DFT results

Calculations on Mg2PbSnSe4 (space group P2/m) with hybrid DFT (HSE06) yield a mean atomic volume of 24.5 Å³/atom.
With DFT (LDA), we obtain for tetragonal Ni2PdPtSi2 (space group P4mm, tetragonal) a mean atomic volume of 12.2 Å³/atom.